At the rev-vdW-DF2//r²SCAN+rVV10 level, the etch step (*Ge)3GeBr + H2O(g) → (*Ge)2GeBr(OH) + *GeH (H2O breaking the Ge-Ge back bond) on Ge(111) with a full layer of H, one on each top Ge atom (1.25 nm² surface cell) (remark: not checked against measurements) shows a pre-reaction adsorption energy, negative for a bound state of -0.20 eV and an energy of the product relative to the separated reactants of 0.90 eV.
According to r²SCAN+rVV10, a free-standing (001) film of 6 cation layers cut from monoclinic (P21/c) HfO2 (2×1 cell, bare, doped with 2 N for O and 1 O vacancy per 53 Å² cell, dopants in the outermost cation layer) (remark: not checked against measurements) has an average change in bond vectors upon doping, cation layer 1 counted from the surface near the dopants of 0.64 Å, an average change in bond vectors upon doping, cation layer 2 counted from the surface near the dopants of 0.18 Å, an average change in bond vectors upon doping, cation layer 3 counted from the surface near the dopants of 0.07 Å, an average change in bond vectors upon doping, cation layer 4 counted from the surface near the dopants of 0.03 Å, an average change in bond vectors upon doping, cation layer 5 counted from the surface near the dopants of 0.02 Å and an average change in bond vectors upon doping, cation layer 6 counted from the surface near the dopants of 0.01 Å.
According to RPBE ΔSCF on r²SCAN+rVV10 geometries, a C atom (bonded to H and 2 C; one of 4 alike) of intact adsorbed benzotriazole on clean Cu(111) (coverage = 1.14/nm2) (remark: not checked against measurements) has a core-level C 1s binding-energy shift (relative to C bonded to H and 2 C in gaseous benzotriazole, a mean over 4 such atoms, after adding the adsorbate-free surface's work function) of -1.43 eV.
According to DD-RSH-CAM, interstitial ruthenium (Ru(i)) in orthorhombic ordered Mg0.5Zn0.5O (Pmc21) (chemically ordered alloy) (remark: a lower state may be missing; a charge may not be stable; this method missed its lab check) has a maximum stable charge state of 5 e.
According to HSE06 on r²SCAN geometries, a Zn atom (bonded to 3 O and 1 H; to 4 O without the defect; 1.68 Å from the defect) at an O vacancy holding two H (charge 0; as two H on metals; the missing O was bonded to 1 In, 1 Ga and 2 Zn; nearest metals In at 2.1 Å, Zn at 2.1 Å, Zn at 2.1 Å, Ga at 2.5 Å and Zn at 3.4 Å) in amorphous mixed oxide of indium, gallium and zinc in the atomic proportions 1:1:2 (remark: such values missed their lab check; a learned potential made the glass) has a QCC C_Q for Zn-67 of 8.3 MHz.
At the LAK on r²SCAN geometries level, an O atom (bonded to 4 Zn; 3.15 Å from the defect) at an O vacancy (charge 0; the missing O was bonded to 5 Zn; nearest metals Zn at 1.9 Å, Zn at 2.0 Å, Zn at 2.1 Å, Zn at 2.4 Å and Zn at 2.6 Å) in Ga-Zn-O in the amorphous phase (Ga:Zn at. ratio 1:5) (remark: such values missed their lab check; a learned potential made the glass) shows a ¹⁷O C_Q of -1.07 MHz.
At the r2SCAN meta-GGA level, Li on Nb's site in amorphous Ni60Nb40 (mean over sites) (remark: a learned potential made the glass) shows an atoms-in-molecules (AIM) charge on Li of 0.84 e, a volume enclosed by the zero-flux surfaces around Li of 3.2 Å³, an on-site magnetic moment of Li of 0 μB and a first-neighbour distance of the Li atom of 2.54 Å.
At the HSE06 on r²SCAN geometries level, a Ga atom (neighbours O at 1.82, 1.84, 1.84 and 1.84 Å; nearest metal In at 2.97 Å; 4.52 Å from the defect) at an O vacancy (charge +1; the missing O was bonded to 2 Ga and 1 Zn; nearest metals Ga at 1.7 Å, Zn at 1.7 Å, Ga at 2.9 Å, Ga at 3.1 Å and Ga at 3.3 Å) in amorphous mixed oxide of indium, gallium and zinc in the atomic proportions 1:4:1 (remark: a learned potential made the glass; this form is never the stable one in HSE06) shows a s-orbital spin population in the atom's PAW sphere of 0.003 electrons, an α minus β p-electron population in the atom's PAW sphere of 0.003 electrons and a d-orbital spin population in the atom's PAW sphere of 0.001 electrons.
According to PBEsol ΔSCF on r²SCAN+rVV10 geometries, an N atom (in C6H17N3Zr; bonded to 2 C and Zr; N-C 1.35 to 1.46 Å, N-Zr 2.10 Å) of the adsorbed product of the step O-Zr(NMe2)3* + H → O-Zr(NMe2)2(NMeCH2)* + H2 (earlier: Zr(NMe2)4 binds at O-H and loses NMe2 as HNMe2) on (101) surface of α-cristobalite SiO2 with a single-silanol density of 4.9 nm⁻² (coverage = 0.61/nm2) (remark: not checked against measurements; the product may have lower forms) has a N 1s BE shift vs. N bonded to 2 C and Zr in TDMAZ vapor of 0.71 eV.
At the r2SCAN meta-GGA level, interstitial Na at the threading edge (a-type) dislocation in GaN (P63mc) (Burgers vector 1/3⟨11-20⟩, line along [0001], glide plane (1-100), core structure: 8 ring, one defect per 10.4 Å of line) shows a nearest-neighbor distance of Na in bulk, q = +1 of 2.13 Å and a net charge on the sodium atom from Löwdin population analysis, for the bulk defect with total charge +1 of 0.87 e.
At the r²SCAN+rVV10 on rev-vdW-DF2 geometries level, an ordered monolayer of the carboxylic acid C13H10O2 (R-COOH → RCOO* + H*, R = biphenyl-4-yl, H* on a surface anion) on adsorbate-free AlN(10-10) (Γ = 4.32 molecules nm⁻², 2/cell) (remark: not checked against measurements) shows a SAM formation energy per molecule vs the unfunctionalized surface and gas-phase precursor (negative if exothermic) of -4.98 eV.
According to ωB97M-V/SMD//B3LYP-D4, the Zr-O bond-breaking reaction in wet etching of Zr silicate by aqueous HCl (cluster model ZrF3-OSi(OH)3) (microsolvated by 3 additional H2O, c(preassociated etchant) = 1 mol/L, entering ligand first adds to the metal center) (remark: this method missed its lab check; includes the metal's uptake of water; the metal may hold too few waters; forms with a further bridge, which can be much lower, were left out) has a free energy of the pre-reaction complex with respect to the isolated reactants at 25 °C of -70.6 kJ/mol, a relative Gibbs energy of TS1 (Zr-Cl formation, 25 °C, separated reactants taken as zero) of -31.5 kJ/mol, a relative free energy ΔG of IM1 at 25 °C (bond still intact, new ligand other than water at the metal centre, separated reactants taken as zero) of -59.0 kJ/mol, a Gibbs energy of the 2nd intermediate with respect to the infinitely separated reactants at 25 °C (bond retained, new group other than water coordinated to the metal) of -68.4 kJ/mol, a TS3 free energy vs. free reactants (Zr-O bond rupture, 25 °C) of -54.1 kJ/mol and a Gibbs free energy of the product complex relative to the separated reactants at 25 °C of -70.5 kJ/mol.
At the rev-vdW-DF2 level, solid Hf(C11H23N2)(C5Me5)(Me)2 (C11H23N2 has SMILES CCN=C([N-]C(C)(C)C)C(C)(C)C) (P21/c molecular crystal, 4 f.u. per primitive unit cell, hypothetical packing using the Zr analogue as template, disorder reduced to one ordered configuration) shows an average hafnium–nitrogen bond length of 2.256 Å, an average hafnium–carbon bond length of 2.464 Å, a shortest intermolecular carbon–hydrogen contact distance of 2.70 Å, a shortest H···H contact between neighboring molecules of 2.14 Å and a shortest C···C contact between neighboring molecules of 3.57 Å.
At the HSE06 hybrid DFT level, interstitial O near the a-Al2O3/a-InGaZnO4 interface (site in a-Al2O3 at 5.0 Å from interface no. 2, bound to 1 O in the +2 state and to 3 Al in the -2 state) (remark: one site in one model; the glass itself may hold the carrier; not converged with the cell's size; its depth differs with its charge; this method missed its lab check) shows a +2/0 trap level above the valence band edge of amorphous InGaZnO4 of 0.92 eV, an E_CBM(a-InGaZnO4) − ε(+2/0) of 1.71 eV, a +2/0 trap level above the valence band edge of amorphous Al2O3 of 0.61 eV and an E_CBM(a-Al2O3) − ε(+2/0) of 4.83 eV.
According to HISS, N on O's site in MgO (Fm-3m) (net spin 0 μB at charge +3 and 1 μB at charge +2) (remark: it has rearranged away from the named sites; one charge is never the lowest (negative U)) has a mass-weighted displacement ΔQ between charge states +3 and +2 of 5.15 amu^½ Å and a maximum atomic displacement between charge states +3 and +2 of 0.86 Å.
According to HSE06 hybrid DFT, a lithium-on-aluminum substitution (Li(Al)) in alpha-Al2O3 (charge -1, spin 1/2, about C1 symmetry, nucleus: Al with 6 O at 1.83 to 1.97 Å, 1.87 Å from the atom with the most spin) has a ²⁷Al quadrupolar coupling constant of -2.26 MHz, an electric field gradient asymmetry parameter of 0.24, a Voronoi spin population of the atom of -0.007 electrons, a s-orbital spin population in the atom's PAW sphere of -0.003 electrons, a net p-electron spin within the atom's projector augmented-wave sphere of -0.005 electrons and a d-orbital spin population in the atom's PAW sphere of -0.001 electrons.